| crystal | symmetry | system | method | remark | result |
|---|---|---|---|---|---|
| MoBr₂F₂ | Cmce, no. 64 | - | r2SCAN+U+rVV10 | - | magnetic moment per atom 0.00 μB/atom |
| FeAl2Sb3 | P3m1 | - | r2SCAN meta-GGA | - | compression modulus 54 GPa |
| (1 1 0) BNO₄ surface | Pbcm, no. 57 | - | r2SCAN+rVV10 | - | γ_surf 0.17 J m⁻² |
| RuO₃ | R3̄c, no. 167 | - | r2SCAN meta-GGA | the magnetic order is undecided | maximum local magnetic moment 0.58 Bohr magnetons; Js 0.00 T; magnitude of the spin polarisation P at the Fermi energy 0.00 %; energy of the lowest non-ferromagnetic order relative to the ferromagnetic state -1.3 meV per magnetic atom |
| Bi₃O₄ | P1̄, no. 2 | - | r2SCAN+rVV10 | - | magnetic moment per atom 0.00 μB/atom |
| CsBi₅Co₆O₁₇ | C2, no. 5 | - | HSE06 hybrid DFT | - | calculated Eg 1.17 eV |
| CdMn₃Ti₂O₈ | P222₁, no. 17 | - | r2SCAN+U | - | theoretical density 4.95 g/cm3; decomposition energy (negative if stable) 26 meV per atom |
| Cr₂SiOSe₄ | P2₁, no. 4 | - | r2SCAN+rVV10 | - | theoretical density 4.33 g/cm3; decomposition energy (negative if stable) 152 meV per atom; cohesion energy 4.28 eV/atom |
| Sr₂In₃N₂ | I4/mmm, no. 139 | - | r2SCAN meta-GGA | - | volume 24.2 A^3/atom |
| MnAlF7 | Pmmn | - | r2SCAN+U | - | maximum local magnetic moment 2.35 Bohr magnetons; Js 0.00 T; energy of the lowest non-ferromagnetic order relative to the ferromagnetic state -4 meV per magnetic atom |
| Mn₆GeSi | P4/mmm, no. 123 | - | r2SCAN meta-GGA | - | theoretical density 7.19 g/cm3; decomposition energy (negative if stable) 0 meV per atom; cohesion energy 3.71 eV/atom; DOS(EF) 0.43 per eV per atom |
| Pb₅Ti₆SnO₁₈ | P4mm, no. 99 | - | r2SCAN+rVV10 | - | compression modulus 83 GPa |
| CuFeO(OH)2F | P1 | transition: Curie | HSE06 fit to orders | - | mean-field Curie temperature from HSE06 energy mapping 234 K; paramagnetic Curie temperature θp by energy-mapping analysis with HSE06 -173 K; magnon band width W_mag (HSE06 fit to spin configurations) 139 meV; Dsw (HSE06 energy mapping) 34 meV Å² |
| Hf₃Ta₃Bi₂ | R32, no. 155 | - | r2SCAN meta-GGA | - | theoretical density 14.97 g/cm3; decomposition energy (negative if stable) 259 meV per atom; cohesion energy 5.83 eV/atom; DOS(EF) 0.94 per eV per atom |
| Zn3In2N4 | P63/mmc | - | r2SCAN meta-GGA | - | magnetic moment per atom 0.00 μB/atom |
| ThTcSi | P4/nmm, no. 129 | - | PBEsol+DMFT at 600 K with a fixed double counting, paramagnetic | - | DMFT spectral gap in the paramagnetic state 0.0 eV; mass renormalisation factor within DMFT 1.10; DMFT electronic specific heat coefficient per formula unit 7.0 mJ/(mol K²); maximum DMFT instantaneous local moment √⟨m_z²⟩ 1.67 Bohr magnetons; maximum persistent local magnetic moment along one axis in the paramagnetic state (DMFT) 0.10 Bohr magnetons |
| MnHfTi₄N₅ | P4/nmm, no. 129 | - | r2SCAN meta-GGA | - | theoretical density 7.25 g/cm3; decomposition energy (negative if stable) 44 meV per atom; cohesion energy 6.47 eV/atom; DOS(EF) 0.46 per eV per atom |
| TcNiSi₂ | P2₁, no. 4 | - | r2SCAN meta-GGA | - | volume 12.3 A^3/atom |
| LiBa₄B₃N₆ | Im3̄m, no. 229 | - | r2SCAN meta-GGA | - | ΔHf -1.17 eV/atom |
| BaAuGaSe3 | P4/nmm | - | r2SCAN meta-GGA | - | magnetic moment per atom 0.00 μB/atom |
| AlRuVO₅ | P2/c, no. 13 | - | r2SCAN+U | - | maximum local magnetic moment 0.94 Bohr magnetons; Js 0.00 T; energy of the lowest non-ferromagnetic order relative to the ferromagnetic state -30 meV per magnetic atom |
| LaTi₄Pd₂ | P3̄m1, no. 164 | - | r2SCAN meta-GGA | - | ΔHf -0.23 eV/atom |
| BaFe2TiO6 | P3m1 | - | r2SCAN+U | the magnetic order is undecided | maximum local magnetic moment 3.92 Bohr magnetons; Js 0.24 T; energy of the lowest non-ferromagnetic order relative to the ferromagnetic state -210 meV per magnetic atom |
| CuWF₈ | P1̄, no. 2 | - | r2SCAN+rVV10 | - | ΔHf -2.58 eV/atom |
| Ca7La2TbYO9 | Cmmm | - | r2SCAN0 | 4f moments left out | magnetic moment per atom 0.06 μB/atom |
| MnAl₂Si | P6₃/mmc, no. 194 | - | r2SCAN+DMFT at 600 K with a fixed double counting, paramagnetic | - | DMFT spectral gap in the paramagnetic state 0.0 eV; mass renormalisation factor within DMFT 1.24; DMFT electronic specific heat coefficient per formula unit 4.7 mJ/(mol K²); maximum DMFT instantaneous local moment √⟨m_z²⟩ 1.78 Bohr magnetons; maximum persistent local magnetic moment along one axis in the paramagnetic state (DMFT) 0.21 Bohr magnetons |
| CoHfSnO6 | Pna21 | - | r2SCAN+U+rVV10 | - | magnetic moment per atom 0.00 μB/atom |
| Zn₃MoO₆ | Pban, no. 50 | - | r2SCAN meta-GGA | - | volume 12.1 A^3/atom |
| Mn₂MoGe | Fm3̄m, no. 225 | - | DFT (PBEsol) | - | theoretical density 9.48 g/cm3; decomposition energy (negative if stable) 55 meV per atom; DOS(EF) 0.51 per eV per atom |
| BiIr₂O₇ | Imma, no. 74 | - | r2SCAN+rVV10 | - | theoretical density 9.29 g/cm3; decomposition energy (negative if stable) 61 meV per atom; cohesion energy 4.67 eV/atom; DOS(EF) 0.24 per eV per atom |
| FeTiSnO₆ | P4̄2₁m, no. 113 | - | r2SCAN+U+rVV10 | - | volume 10.8 A^3/atom |
| Ba2WS5 | P21/c | - | r2SCAN meta-GGA | - | magnetic moment per atom 0.00 μB/atom |